Simulation summary

[r2SCAN+rVV10] Ru (0001), bare, tricarbonyl(trimethylenemethane)ruthenium adsorbed on a full inhibitor layer of (3-aminopropyl)triethoxysilane (bound by APTES → SiC9H22NO3* + ½ H2; 1.3 per nm²), less one molecule per cell,, in-plane cell area 1.57 nm²: minimum interatomic distance between C of the adsorbed molecule and Ru of the substrate surface = 2.43 Å, vertical distance of the precursor's Ru above the undisturbed layer's highest heavy atom = -2.3 Å, Bader charge of the adsorbate = -0.25 e